Simulation summary

Compound & Symmetry & Method & Result \\
\hline
GdK3Nb2O8 & P-3m1, No. 164 & r²SCAN & mean K Bader volume 20.0 Å³; mean Gd Bader volume 14.6 Å³; mean Nb Bader volume 11.7 Å³; mean O Bader volume 18.9 Å³ \\
BiCa4OPt & I4mm, No. 107 & r2SCAN+rVV10 & mean Ca Bader volume 14.3 Å³; mean Pt Bader volume 43.5 Å³; mean Bi Bader volume 52.6 Å³; mean O Bader volume 15.9 Å³ \\
As2MnV & Pnnm, No. 58 & r²SCAN & mean V Bader volume 10.9 Å³; mean Mn Bader volume 11.4 Å³; mean As Bader volume 22.8 Å³ \\
CN2V8 & C2/m, No. 12 & r²SCAN & mean V Bader volume 11.6 Å³; mean C Bader volume 10.6 Å³; mean N Bader volume 9.9 Å³ \\
bcc Sn & Im-3m & r²SCAN & mean Sn Bader volume 26.8 Å³ \\
ordered Ta2.5Nb0.5C2 & C2/m, No. 12 & r²SCAN & mean Ta Bader volume 14.7 Å³; mean Nb Bader volume 10.4 Å³; mean C Bader volume 11.2 Å³ \\
Ga7La2Mg & P-4m2, No. 115 & r²SCAN & mean La Bader volume 23.9 Å³; mean Mg Bader volume 6.8 Å³; mean Ga Bader volume 21.9 Å³ \\
Ca2CoCu3Ge4 & P-4m2 & r²SCAN & mean Ca Bader volume 13.5 Å³; mean Co Bader volume 15.0 Å³; mean Cu Bader volume 15.7 Å³; mean Ge Bader volume 20.5 Å³ \\
C24H40N2Si2 & P-1 & r2SCAN+rVV10 & mean N Bader volume 16.2 Å³; mean H Bader volume 7.3 Å³; mean Si Bader volume 4.6 Å³; mean C Bader volume 10.7 Å³ \\
Cu5Au4 & I4/mmm & r²SCAN & mean Cu Bader volume 11.3 Å³; mean Au Bader volume 18.0 Å³ \\
Al2GePt8 & C2/m, No. 12 & r²SCAN & mean Pt Bader volume 18.8 Å³; mean Al Bader volume 4.5 Å³; mean Ge Bader volume 10.4 Å³ \\
Rb5Hf2F13 & C2/m & r²SCAN & mean Rb Bader volume 25.8 Å³; mean Hf Bader volume 9.8 Å³; mean F Bader volume 16.1 Å³ \\